First-principles data

[r²SCAN+rVV10] polar o-ZrO2 with 6.25% of the cations replaced by Sn, one Zr30Sn2O64 quasi-random supercell as a single-domain (111) film, equibiaxial strain of +2%, Voigt axes set with 1 on the long axis and 3 on the polarization vector counted from the fluorite structure (remark: not checked against measurements): elastic constant C11 = 247 GPa, elastic constant C22 = 357 GPa, elastic constant C33 = 358 GPa, elastic constant C23 = 107 GPa, elastic constant C13 = 56 GPa, elastic constant C12 = 83 GPa
[r2SCAN meta-GGA] wurtzite-type ZnO containing 8.33 at.% substitutional sulfur on an anion basis, Zn48O44S4 supercell, zero stress, monodomain (remark: not checked against measurements): elastic constant C11 = 197 GPa, elastic constant C12 = 117 GPa, elastic constant C13 = 105 GPa, elastic constant C33 = 216 GPa, elastic constant C44 = 37 GPa
[DFT-LDA] cation-codoped polar orthorhombic Hf0.5Zr0.5O2 containing Ba (3.12% of cation sites) and Ta (6.25% of cation sites), σ = 0, Zr15Hf14Ta2BaO64 SQS (one configuration), monodomain, direction 1 = longest axis, direction 3 = +P defined from the fluorite structure (remark: not checked against measurements): elastic constant C11 = 389 GPa, elastic constant C22 = 385 GPa, elastic constant C33 = 354 GPa, elastic constant C23 = 131 GPa, elastic constant C13 = 123 GPa, elastic constant C12 = 162 GPa
[DFT-LDA] polar orthorhombic (Pca21) ZrO2 with Ca on 6.25% of the cation sites and Ta on 12.5% of the cation sites, stress-free, one quasi-random Zr26Ta4Ca2O64 cell, single domain, axis 1 the long one and 3 along the polarization as counted from fluorite (remark: not checked against measurements): elastic constant C11 = 375 GPa, elastic constant C22 = 384 GPa, elastic constant C33 = 379 GPa, elastic constant C23 = 136 GPa, elastic constant C13 = 129 GPa, elastic constant C12 = 155 GPa
[r²SCAN+rVV10] cation-codoped polar orthorhombic Hf0.5Zr0.5O2 containing Si (3.12% of cation sites) and Ce (3.12% of cation sites), σ = 0, Hf15Zr15SiCeO64 SQS (one configuration), monodomain, direction 1 = longest axis, direction 3 = +P defined from the fluorite structure (remark: not checked against measurements): elastic constant C11 = 381 GPa, elastic constant C22 = 385 GPa, elastic constant C33 = 369 GPa, elastic constant C23 = 131 GPa, elastic constant C13 = 115 GPa, elastic constant C12 = 150 GPa
[DFT-LDA] wurtzite ZnO with Cd on 8.33% of the cation sites, (0001) film at +2% biaxial strain, one quasi-random Zn44Cd4O48 cell, single domain (remark: not checked against measurements): elastic constant C11 = 208 GPa, elastic constant C12 = 126 GPa, elastic constant C13 = 113 GPa, elastic constant C33 = 184 GPa, elastic constant C44 = 39 GPa
[r2SCAN meta-GGA] polar orthorhombic (Pca21) Hf0.5Zr0.5O2 with Sc on 3.12% of the cation sites and F on 1.56% of the anion sites, stress-free, one quasi-random Zr16Hf15ScO63F cell, single domain, axis 1 the long one and 3 along the polarization as counted from fluorite (remark: not checked against measurements): elastic constant C11 = 369 GPa, elastic constant C22 = 398 GPa, elastic constant C33 = 392 GPa, elastic constant C23 = 129 GPa, elastic constant C13 = 106 GPa, elastic constant C12 = 141 GPa
[HSE06 hybrid DFT] wurtzite-type GaN containing 2.08 at.% substitutional phosphorus on an anion basis, Ga48PN47 supercell, zero stress, monodomain (remark: not checked against measurements): elastic constant C11 = 359 GPa, elastic constant C12 = 131 GPa, elastic constant C13 = 95 GPa, elastic constant C33 = 394 GPa, elastic constant C44 = 98 GPa
[r2SCAN meta-GGA] wurtzite GaN co-doped with Ca (16.7% of cation sites) and Zr (16.7% of cation sites), (0001)-oriented film at +2% biaxial strain, single Ga32Ca8Zr8N48 special quasirandom structure, monodomain (remark: not checked against measurements): elastic constant C11 = 224 GPa, elastic constant C12 = 107 GPa, elastic constant C13 = 99 GPa, elastic constant C33 = 186 GPa, elastic constant C44 = 73 GPa
[r²SCAN+rVV10] wurtzite ZnS with Mg on 4.17% of the cation sites, stress-free, one quasi-random Zn46Mg2S48 cell, single domain (remark: not checked against measurements): elastic constant C11 = 127 GPa, elastic constant C12 = 62 GPa, elastic constant C13 = 48 GPa, elastic constant C33 = 152 GPa, elastic constant C44 = 28 GPa
[DFT-LDA] polar orthorhombic (Pca21) HfO2 with Ca on 3.12% of the cation sites, compensating vacancies on 1.56% of the O sites and uncompensated vacancies on 1.56% of the O sites, stress-free, one quasi-random Hf31CaO62 cell, single domain, axis 1 the long one and 3 along the polarization as counted from fluorite (remark: not checked against measurements): elastic constant C11 = 406 GPa, elastic constant C22 = 391 GPa, elastic constant C33 = 383 GPa, elastic constant C23 = 135 GPa, elastic constant C13 = 135 GPa, elastic constant C12 = 167 GPa
[HSE06 hybrid DFT] cation-codoped polar orthorhombic HfO2 containing Mg (3.12% of cation sites) and Ta (6.25% of cation sites), σ = 0, Hf29Ta2MgO64 SQS (one configuration), monodomain, direction 1 = longest axis, direction 3 = +P defined from the fluorite structure (remark: not checked against measurements): elastic constant C11 = 361 GPa, elastic constant C22 = 415 GPa, elastic constant C33 = 408 GPa, elastic constant C23 = 129 GPa, elastic constant C13 = 98 GPa, elastic constant C12 = 136 GPa
[r2SCAN meta-GGA] lanthanum-doped wurtzite Zn0.67Mg0.33O (4.17% of the cation sites) with 2.08% compensating cation vacancies, zero external stress, random alloy modelled by one Zn29Mg16La2O48 SQS, no domain walls (remark: not checked against measurements): elastic constant C11 = 176 GPa, elastic constant C12 = 101 GPa, elastic constant C13 = 91 GPa, elastic constant C33 = 167 GPa, elastic constant C44 = 40 GPa
[GGA-PBEsol] scandium-doped wurtzite Zn0.67Mg0.33O (8.33% of the cation sites) with 4.17% compensating cation vacancies, zero external stress, random alloy modelled by one Zn26Mg16Sc4O48 SQS, no domain walls (remark: not checked against measurements): elastic constant C11 = 180 GPa, elastic constant C12 = 109 GPa, elastic constant C13 = 96 GPa, elastic constant C33 = 115 GPa, elastic constant C44 = 40 GPa
[r²SCAN+rVV10] La- and F-doped o-Hf0.5Zr0.5O2 (Pca2₁), La on 12.5% of cation sites and F on 6.25% of anion sites, σ = 0, Hf14Zr14La4O60F4 SQS (one configuration), monodomain, direction 1 = longest axis, direction 3 = +P defined from the fluorite structure (remark: not checked against measurements): elastic constant C11 = 317 GPa, elastic constant C22 = 353 GPa, elastic constant C33 = 362 GPa, elastic constant C23 = 136 GPa, elastic constant C13 = 113 GPa, elastic constant C12 = 131 GPa
[HSE06 hybrid DFT] polar orthorhombic (Pca21) Hf0.5Zr0.5O2 with Al on 3.12% of the cation sites, Gd on 3.12% of the cation sites and compensating vacancies on 1.56% of the O sites, stress-free, one quasi-random Hf15Zr15AlGdO63 cell, single domain, axis 1 the long one and 3 along the polarization as counted from fluorite (remark: not checked against measurements): elastic constant C11 = 314 GPa, elastic constant C22 = 394 GPa, elastic constant C33 = 393 GPa, elastic constant C23 = 129 GPa, elastic constant C13 = 91 GPa, elastic constant C12 = 124 GPa
[GGA-PBEsol] polar orthorhombic HfO2 whose cation sites are 3.12% Al and 3.12% Sc, with 1.56% of the O sites vacant to compensate, σ = 0, Hf30AlScO63 SQS (one configuration), monodomain, direction 1 = longest axis, direction 3 = +P defined from the fluorite structure (remark: not checked against measurements): elastic constant C11 = 361 GPa, elastic constant C22 = 380 GPa, elastic constant C33 = 363 GPa, elastic constant C23 = 125 GPa, elastic constant C13 = 109 GPa, elastic constant C12 = 143 GPa
[GGA-PBEsol] polar orthorhombic (Pca21) ZrO2 with Y on 6.25% of the cation sites and Mo on 3.12% of the cation sites, stress-free, one quasi-random Zr29Y2MoO64 cell, single domain, axis 1 the long one and 3 along the polarization as counted from fluorite (remark: not checked against measurements): elastic constant C11 = 333 GPa, elastic constant C22 = 357 GPa, elastic constant C33 = 350 GPa, elastic constant C23 = 119 GPa, elastic constant C13 = 102 GPa, elastic constant C12 = 130 GPa
[DFT-LDA] polar Pca2₁ Hf0.25Zr0.75O2 containing La on 6.25% of cation sites together with compensating O-site vacancies on 1.56% of O sites, σ = 0, Zr23Hf7La2O63 SQS (one configuration), monodomain, direction 1 = longest axis, direction 3 = +P defined from the fluorite structure (remark: not checked against measurements): elastic constant C11 = 373 GPa, elastic constant C22 = 363 GPa, elastic constant C33 = 356 GPa, elastic constant C23 = 127 GPa, elastic constant C13 = 125 GPa, elastic constant C12 = 153 GPa
[r²SCAN+rVV10] cation-codoped polar orthorhombic HfO2 containing Sc (6.25% of cation sites) and Mo (3.12% of cation sites), σ = 0, Hf29Sc2MoO64 SQS (one configuration), monodomain, direction 1 = longest axis, direction 3 = +P defined from the fluorite structure (remark: not checked against measurements): elastic constant C11 = 381 GPa, elastic constant C22 = 403 GPa, elastic constant C33 = 396 GPa, elastic constant C23 = 129 GPa, elastic constant C13 = 108 GPa, elastic constant C12 = 143 GPa
[r²SCAN+rVV10] polar Pca2₁ HfO2 containing Li on 6.25% of cation sites together with compensating O-site vacancies on 4.69% of O sites, σ = 0, Hf30Li2O61 SQS (one configuration), monodomain, direction 1 = longest axis, direction 3 = +P defined from the fluorite structure (remark: not checked against measurements): elastic constant C11 = 306 GPa, elastic constant C22 = 384 GPa, elastic constant C33 = 400 GPa, elastic constant C23 = 130 GPa, elastic constant C13 = 105 GPa, elastic constant C12 = 137 GPa
[HSE06 hybrid DFT] Y- and Cl-doped o-ZrO2 (Pca2₁), Y on 3.12% of cation sites and Cl on 1.56% of anion sites, σ = 0, Zr31YO63Cl SQS (one configuration), monodomain, direction 1 = longest axis, direction 3 = +P defined from the fluorite structure (remark: not checked against measurements): elastic constant C11 = 334 GPa, elastic constant C22 = 383 GPa, elastic constant C33 = 377 GPa, elastic constant C23 = 123 GPa, elastic constant C13 = 91 GPa, elastic constant C12 = 127 GPa
[r2SCAN meta-GGA] polar Pca2₁ HfO2 containing Tb on 6.25% of cation sites together with compensating O-site vacancies on 1.56% of O sites, σ = 0, Hf30Tb2O63 SQS (one configuration), monodomain, direction 1 = longest axis, direction 3 = +P defined from the fluorite structure (remark: not checked against measurements): elastic constant C11 = 363 GPa, elastic constant C22 = 393 GPa, elastic constant C33 = 391 GPa, elastic constant C23 = 128 GPa, elastic constant C13 = 109 GPa, elastic constant C12 = 141 GPa
[GGA-PBEsol] vacancy-compensated HfO2:La (space group Pca21, 12.5 at.% La on a cation basis, 3.12% of O sites empty, dopants filling neighboring cation planes ⊥ c in turn), zero stress, Hf28La4O62 supercell, single domain, axis 1 ∥ long axis, axis 3 ∥ P (fluorite reference) (remark: not checked against measurements; the polar phase is strongly distorted): elastic constant C11 = 352 GPa, elastic constant C22 = 379 GPa, elastic constant C33 = 345 GPa, elastic constant C23 = 128 GPa, elastic constant C13 = 115 GPa, elastic constant C12 = 141 GPa